DFT results

formula; case; theory; remark; result
SnSSe (Se-Sn-S upward) on HfSe2, AbC BaC stacked heterobilayer; sites lettered from the bottom, anions in capitals, strained to a common lattice; optB86b-vdW; not checked against measurements; "valence band edge referenced to the upper vacuum level -6.045 eV; conduction band minimum relative to the top vacuum level -5.659 eV"
SnSSe (S-Sn-Se upward) on ZrSe2, AbC AcB stacked heterobilayer; sites lettered from the bottom, anions in capitals, strained to a common lattice; DFT (LDA); "not checked against measurements; rough, as the gap is nearly or fully closed"; "valence band edge referenced to the upper vacuum level -5.367 eV; conduction band minimum relative to the top vacuum level -5.317 eV"
AbA–BcB–CaC–BcB–CaC–AbA-stacked 6-layer MoS2 slab; sites lettered from the bottom, anions in capitals; rev-vdW-DF2 with spin-orbit coupling; not checked against measurements; "energy of the valence band top at the Gamma point measured from the vacuum level above -5.596 eV; fraction of the VBM state localized on layer 1 from the bottom 1 %; fraction of the VBM state localized on layer 2 from the bottom 10 %; fraction of the VBM state localized on layer 3 from the bottom 24 %; fraction of the VBM state localized on layer 4 from the bottom 29 %; fraction of the VBM state localized on layer 5 from the bottom 27 %"
NbOI2-type monolayer NbOFCl oriented with F above and Cl below; relaxed from a polar start; DFT (LDA); "not checked against measurements; it has no polar well"; "valence band edge referenced to the upper vacuum level -6.588 eV; conduction band minimum relative to the top vacuum level -6.329 eV"
parallel CdI2-type ZnBr2-on-SnS2 bilayer in AbC BcA registry; sites lettered from the bottom, anions in capitals, strained to a common lattice; r2SCAN+rVV10; not checked against measurements; "VB maximum at 0.32 of the Γ-to-M segment (upper vacuum level set to zero) -7.094 eV; fraction of the VBM state localized on layer 1 from the bottom 95 %; fraction of the VBM state localized on layer 2 from the bottom 5 %; CB edge position (M point) vs. top vacuum level -5.154 eV; layer-resolved CBM weight (layer 1, numbered bottom to top) 99 %; layer-resolved CBM weight (layer 2, numbered bottom to top) 1 %"
stack of two WSSe monolayers with opposing dipoles (Se-W-S/S-W-Se) in the AbA BcB arrangement; at -2% biaxial strain, sites lettered from the bottom, anions in capitals; optB86b-vdW; not checked against measurements; "valence band edge referenced to the upper vacuum level -4.873 eV; conduction band minimum relative to the top vacuum level -3.658 eV"
bilayer of GaSe-type Ga2SeTe (Se-Ga-Ga-Te from the bottom) in AbbA CbbC stacking; sites lettered from the bottom, anions in capitals; HSE06 on r2SCAN+rVV10 geometries; not checked against measurements; "energy of the valence band top at the Gamma point measured from the vacuum level above -5.269 eV; fraction of the VBM state localized on layer 1 from the bottom 100 %; fraction of the VBM state localized on layer 2 from the bottom 0.00 %; zone-center conduction-band minimum (CBM) measured from the upper-surface vacuum level -3.548 eV; layer-resolved CBM weight (layer 1, numbered bottom to top) 19 %; layer-resolved CBM weight (layer 2, numbered bottom to top) 81 %"
bilayer of GaSe-type GaInS2 (S-In-Ga-S from the bottom) on SnS2 in AbC BccB stacking; sites lettered from the bottom, anions in capitals, strained to a common lattice; r2SCAN+rVV10; not checked against measurements; "valence band edge E_v relative to the upper vacuum level (at fractional position 0.28 along the line from Γ to K) -6.329 eV; fraction of the VBM state localized on layer 1 from the bottom 14 %; fraction of the VBM state localized on layer 2 from the bottom 86 %; CB edge position (M point) vs. top vacuum level -4.800 eV; layer-resolved CBM weight (layer 1, numbered bottom to top) 98 %; layer-resolved CBM weight (layer 2, numbered bottom to top) 2 %"
parallel bilayer of CdI2-type ZnBr2 on HfSe2 in AbC AbC stacking; sites lettered from the bottom, anions in capitals, strained to a common lattice; HSE06 on r2SCAN+rVV10 geometries; not checked against measurements; "energy of the valence band top at the Gamma point measured from the vacuum level above -6.001 eV; fraction of the VBM state localized on layer 1 from the bottom 100 %; fraction of the VBM state localized on layer 2 from the bottom 0.00 %; CB edge position (M point) vs. top vacuum level -4.755 eV; layer-resolved CBM weight (layer 1, numbered bottom to top) 100 %; layer-resolved CBM weight (layer 2, numbered bottom to top) 0.00 %"
bilayer of H-WSeTe (Se-W-Te from the bottom) in AbA BaB stacking; sites lettered from the bottom, anions in capitals; rev-vdW-DF2 with spin-orbit coupling; not checked against measurements; "valence-band maximum (VBM) at K vs. vacuum above the slab -4.027 eV; fraction of the VBM state localized on layer 1 from the bottom 98 %; fraction of the VBM state localized on layer 2 from the bottom 2 %; E_CBM(0.58 Γ→K) − E_vac (top side) -3.504 eV; layer-resolved CBM weight (layer 1, numbered bottom to top) 9 %; layer-resolved CBM weight (layer 2, numbered bottom to top) 91 %"
AbA–BcB–AbA–CaC–AbA–BcB-stacked 6-layer WSe2 slab; sites lettered from the bottom, anions in capitals; rev-vdW-DF2 with spin-orbit coupling; not checked against measurements; "energy of the valence band top at the Gamma point measured from the vacuum level above -5.070 eV; fraction of the VBM state localized on layer 1 from the bottom 9 %; fraction of the VBM state localized on layer 2 from the bottom 37 %; fraction of the VBM state localized on layer 3 from the bottom 32 %; fraction of the VBM state localized on layer 4 from the bottom 14 %; fraction of the VBM state localized on layer 5 from the bottom 7 %"